We ran HSE06 ΔSCF on r2SCAN+rVV10 geometries on an N atom (in C2H6N; bonded to 2 C, and to Ge of the surface) of the adsorbed product of the step Ge-H* + SiMe3(NMe2) → Ge-NMe2* + SiHMe3 on H-terminated Ge(100)-(2×1) (one H per dimer atom) (θ = 0.78 nm⁻²) (remark: not checked against measurements; the product may have lower forms) and found that its core-level N 1s binding-energy shift (relative to N bonded to 2 C and Si in gaseous SiMe3(NMe2)) is -1.33 eV. We ran ωB97X-D3(BJ) on gaseous WH2 (name: tungsten dihydride) and found that its W-H distance (center to ligand) is 1.721 Å and its H-W-H angle is 115 degrees. When a free-standing (101) film of 6 cation layers cut from tetragonal (P42/nmc) Hf0.5Zr0.5O2 (indexed on a 3.6 × 3.6 × 5.2 Å cell, Hf and Zr in alternate planes, bare, doped with 1 Ge for Hf per 45 Å² cell, dopants in the middle layers) is calculated with r2SCAN on r2SCAN+rVV10 geometries (remark: not checked against measurements), the solution energy (taking up rutile GeO2 and giving off monoclinic HfO2) is 0.109 eV per Ge and the magnitude of the change on doping in the vacuum-level step is 0.03 eV. We ran r2SCAN + spin-orbit coupling + a Boltzmann size-effect model on Y2Rh3Ge (R-3m) (averaged over orientations, single crystal with fully diffuse surfaces) (remark: not checked against measurements; its bulk resistivity comes from a calculation that missed its lab check) and found that its square-wire resistivity at 295 K (5 nm wide) is 67.5 μΩ cm, its square-wire resistivity at 295 K (10 nm wide) is 49.7 μΩ cm, its square-wire resistivity at 295 K (20 nm wide) is 40.8 μΩ cm and its square-wire resistivity at 295 K (50 nm wide) is 35.8 μΩ cm. When SiH3CH3 adsorbed on Si-terminated IrSi(011) (axes b < a < c) precovered with 3.2 (Cp) per nm² (supercell area of 1.57 nm²) is calculated with r2SCAN+rVV10//rev-vdW-DF2 (remark: the same calculation in rev-vdW-DF2 missed its lab check on clean surfaces; it may split as it lands; the clean surface's cell may differ in width), the change in adsorption energy from the clean surface (positive if weaker) is 0.17 eV. We ran rev-vdW-DF2 on solid Ru(C11H18)(cod) (C11H18 has SMILES C=C(CC(C)=C([CH2-])C)[C-](C)C) (4 formula units per primitive cell of the P21/c molecular crystal) and found that its mean Ru-C bond length is 2.244 Å, its shortest intermolecular C-H contact is 2.64 Å, its shortest intermolecular H-H contact is 2.10 Å and its shortest intermolecular C-C contact is 3.30 Å. We ran PBEsol on Ge incorporated on the Si sublattice in beta-Si3N4 (P6_3/m) (zero net charge) and found that its on-site force constant of Ge (softest direction) is 28.9 eV/Å², its on-site force constant of Ge (intermediate direction) is 32.6 eV/Å² and its on-site force constant of Ge (stiffest direction) is 36.1 eV/Å². We ran r2SCAN on Ru hopping between interstitial positions in Ta2C (P-3m1) and found that its Bader charge of Ru (at the transition state) is -0.98 e, its magnetic moment of Ru (at the transition state) is 0.0 μB, its relaxation volume (at the transition state) is 22.5 Å³, its shortest Ru-C distance (at the transition state) is 2.02 Å and its shortest Ru-Ta distance (at the transition state) is 2.15 Å. We ran LDA on Mn guest atoms at the symmetric (10-11)[1-210] tilt boundary of hcp Ru (replacing Ru, 7.6 solute atoms per nm²) (remark: the functionals differ on the solute's moment) and found that its magnetic moment of the Mn solute is 0.00 μB. We ran HSE06 ΔSCF on r2SCAN+rVV10 geometries on a surface Ga atom (bonded to 3 As, and to Br of the adsorbate; 0.2 Å below the adsorbate-free surface's top heavy atom) beside reacted HBr (split into Br (on Ga) and H (on As)) on clean GaAs(110) (θ = 0.74 nm⁻²) (remark: its lab check passed, but had no case like this; other products may be lower) and found that its core-level Ga 2p3/2 binding-energy shift (relative to the substrate's own line) is -0.24 eV. When the cleavage of the Si-N bond in Si(OH)3-NHSiH3 (a Si3N4 model cluster) by aqueous F⁻ (1 further explicit water, etchant at 1 mol/L, associative path) is calculated with PBE0-D3(BJ)/SMD//B3LYP-D4 (remark: this method missed its lab check; with so few waters the separated reactants lie too high, so the etchant seems too reactive), the Gibbs energy of the reactant complex relative to the separated reactants (25 °C) is -17.8 kJ/mol, the Gibbs energy of the first transition state relative to the separated reactants (Si-F forms, 25 °C) is 10.3 kJ/mol, the Gibbs energy of the first intermediate relative to the separated reactants (adduct, 25 °C) is -6.6 kJ/mol, the Gibbs energy of the second intermediate relative to the separated reactants (adduct, 25 °C) is 34.4 kJ/mol and the Gibbs energy of the product complex relative to the separated reactants (25 °C) is -27.7 kJ/mol. We ran scalar-relativistic r2SCAN on an isolated pair of neutral C and Sr atoms (lowest electronic state found, positive if the Sr end is positive) and found that its dipole moment (0.4 Å apart) is 0.04 D, its dipole moment (0.45 Å apart) is -0.03 D, its dipole moment (0.5 Å apart) is -0.03 D, its dipole moment (0.6 Å apart) is 0.21 D, its dipole moment (0.7 Å apart) is 0.96 D and its dipole moment (0.8 Å apart) is 1.96 D. When (Li, Sc)-codoped w-ZnO with Li on 8.33% and Sc on 8.33% of cation sites (fully relaxed Zn40Li4Sc4O48 supercell, one special quasi-random structure) is calculated with r2SCAN (remark: the same calculation in r2SCAN+rVV10 missed its lab check), the optical permittivity perpendicular to c is 4.05 and the optical permittivity along c is 4.11. We ran HISS on interstitial O near the interface of HfO2/SiO2 on Si(001) (0.6 Å into the Si from interface 1, the upper (001) face of Si against SiO2, bonded to 2 Si at charge 0, bonded to 2 Si at charge -2, Fermi level at the VBM of Si, against O2 molecules) (remark: one site in one model; not converged with the cell's size; not checked against measurements) and found that its formation energy (charge 0) is -4.79 eV. When the gas-phase reaction SnEt → Sn + Et is calculated with a collision-limit estimate on ωB97M-V//PBE0-D3(BJ) (remark: not checked against measurements; spin-orbit coupling is treated only roughly), the log10 of an upper bound on the high-pressure rate constant in s⁻¹ (200 °C) is -3.3, the log10 of an upper bound on the high-pressure rate constant in s⁻¹ (300 °C) is 0.0 and the log10 of an upper bound on the high-pressure rate constant in s⁻¹ (400 °C) is 2.4. When W incorporated on the Ge sublattice in argutite (GeO2) (charge +2, atom: O with 1 W at 1.90 Å and 2 Ge at 1.95 to 1.98 Å, 1.9 Å from the defect) is calculated with PBEsol ΔSCF on r2SCAN geometries (remark: such values missed their lab check; less sure, as charge may have moved towards the hole), the core-level O 1s binding-energy shift (relative to the perfect crystal) is 0.97 eV. When Rh(CH2CHCH2)3 adsorbed on Rh(111) precovered with 5.1 H per nm² (1.57 nm² cell) is calculated with r2SCAN+rVV10//rev-vdW-DF2 (remark: the same calculation in rev-vdW-DF2 missed its lab check on clean surfaces; the slab's lower magnetic state isn't used), the adsorption energy (negative if bound) is -1.64 eV. When Ti-site-substituted BaTiO3 in the perovskite structure (3 Hf per 8 f.u.) (one quasi-random cell, stress-free, space group Cm, pseudocubic axes a ≤ b ≤ c, single domain at 0 K and fixed strain) is calculated with PBEsol (remark: the same calculation in r2SCAN+rVV10 missed its lab check; the cell is polar, so this may be a frozen ferroelectric's response), the permittivity between fields of ±1 MV/cm (along a) is 50.7, the polarization induced by 1 MV/cm (along a, in the stiffer sense) is 4.26 μC/cm², the energy density stored at 1 MV/cm (along a, in the stiffer sense) is 2.10 J/cm³, the polarization induced by 1 MV/cm (along a, in the softer sense) is 4.54 μC/cm² and the energy density stored at 1 MV/cm (along a, in the softer sense) is 2.29 J/cm³. When the gas-phase reaction [Mg(vinyl)2]2 → 2 Mg(vinyl)2 is calculated with a collision-limit estimate on r2SCAN-D4//PBE0-D3(BJ) (remark: not checked against measurements), the log10 of an upper bound on the high-pressure rate constant in s⁻¹ (200 °C) is 3.2, the log10 of an upper bound on the high-pressure rate constant in s⁻¹ (300 °C) is 6.1 and the log10 of an upper bound on the high-pressure rate constant in s⁻¹ (400 °C) is 8.1. When the gas-phase dissociation WCp(NO)⁻ → WCp + NO⁻ is calculated with ωB97M-V//ωB97X-D3(BJ) (remark: not checked against measurements; a ground state's spin is unsure; a structure keeps a stray imaginary mode), the dissociation energy at 0 K is 4.92 eV. We ran r2SCAN on an O atom (neighbours Zn at 2.04 Å (which has 5 O), In at 2.07 Å (3 O), In at 2.18 Å (6 O), In at 2.27 Å (6 O); 2.77 Å from the defect) at an O vacancy (charge +1; the missing O was bonded to 1 In and 2 Zn; nearest metals In at 1.4 Å, Zn at 2.5 Å, Zn at 2.8 Å, In at 3.0 Å and Zn at 3.2 Å) in non-crystalline In–Ga–Zn oxide with [In]:[Ga]:[Zn] = 2:1:3 (remark: not checked against measurements; a learned potential made the glass; this form is never the stable one in HSE06) and found that its isotropic ¹⁷O hyperfine coupling is -42.6 MHz, its principal ¹⁷O hyperfine value (smallest in size) is -27.1 MHz, its principal ¹⁷O hyperfine value (middle in size) is -27.9 MHz and its principal ¹⁷O hyperfine value (largest in size) is -73.0 MHz. We ran r2SCAN on Ag at the Σ9 (114)[1-10] symmetric tilt grain boundary in bcc Mo (1.19 solute atoms per nm²) (remark: this method missed its lab check) and found that its segregation energy from its most stable site in bulk Mo (negative if bound) (most stable site) is -1.36 eV. We ran rev-vdW-DF2//r2SCAN+rVV10 on H2O adsorbed on amorphous Al2O3 with 7.2 F per nm² (coverage 0.90 per nm², intact) (remark: not checked against measurements; one small patch, and a learned potential made the glass; the surface is metastable, as it has a lower form; a bond of the surface opens) and found that its adsorption energy (negative if bound) is -1.27 eV. We ran ωB97M-V//ωB97X-D3(BJ) on the gas-phase dissociation MePO3H2 → CH3P(O)OH + OH (parent molecule: methylphosphonic acid) (remark: not checked against measurements) and found that its bond dissociation energy at 0 K is 5.12 eV.